orthorhombic thallium copper zirconium selenide TlCuZrSe3(110) [Cmcm] (3.7 Å film) was studied in PBEsol, where its ionisation energy equals 4.6 eV.

Within PET-OMAD-S (machine-learned potential), cubic Ba-Au-Ga compound BaAuGa [P213] is found to have a ΔHf of -0.6 eV/atom.

monoclinic Zr6N5O(010) [C2/m] (9.7 Å film) was studied in MACE-MPA-0 (machine-learned potential), where its γ_surf equals 2.5 J/m².

orthorhombic Ti3SiC [Pnma] was studied in HSE06, where its density of states within about 0.4 eV of the Fermi energy equals 0.424 states/eV per atom.

Within rVV10, a neutral sulfur interstitial in monoclinic ordered In0.75Ga0.25Se0.5S0.5 [Cm] (24-atom cell, from the pure elements) is found to have an energy of formation of 1.0 eV.

Lead on the hafnium site (13-fold site) in tetragonal hafnium telluride Hf3Te2 [I4/mmm] (1 in 15) was studied in PET-OMat-S (machine-learned potential) (remark: doubtful: it includes the strain energy of another functional's geometry), where its substitution energy E_sub equals 1.7 eV.

The (010) surface of K2AgAuS2 [C2/m] (12.6 Å film) was studied in HISS, where its electron affinity χ equals 2.1 eV.

tetragonal La-Cu compound LaCu2 [I41/amd] was studied in HSE06, where its density of states within about 0.2 eV of the Fermi energy equals 0.536 states/eV per atom.

Within PBEsol, trigonal barium magnesium bismuth hydride BaMgBiH(11-20) [P3m1] (4.8 Å film) is found to have a γ_surf of 0.7 J/m².

Within LC-ωPBE, orthorhombic SnSr2S3Se [Ama2] is found to have a calculated widest band gap in the vicinity of the Fermi level of 8.445 eV and a calculated occupied-unoccupied gap of 8.445 eV.

rhombohedral Co-Pd-Ni compound Co3PdNi(11-20) [R3m] (6.4 Å film) was studied in PBEsol, where its γ_surf equals 2.4 J/m².

Within PBEsol, Mo substituting for Nb in Nb3In [Pm-3n] (1 in 24) is found to have a density of states within about 0.4 eV of the Fermi energy of 1.276 states/eV per atom.

orthorhombic Zr-Au-Ga compound ZrAuGa [Pnma] was studied in r2SCAN+D3(BJ), where its volume equals 18 Å³/atom.

Chromium on the aluminum site in AlTa2C MAX phase (1 in 8) was studied in r²SCAN, where its unit cell dimension a equals 3.075 angstrom.

A neutral Zr-on-Al antisite (site 2 of 2) in Hf12ZrAl3 [P4/mmm] (32-atom cell) was studied in SCAN+rVV10, where its density of states within about 0.4 eV of the Fermi energy equals 1.032 states/eV per atom.

Oxygen on the carbon site in tetragonal VTi2CN2 [I4mm] (1 in 5) was studied in PBEsol+U, where its density of states within about 0.4 eV of the Fermi energy equals 0.268 states/eV per atom, its spin polarisation near the Fermi level equals -5.61 %, its M_tot per cell equals 8.774 μ_B and its highest spin moment of any atom equals 1.923 μ_B.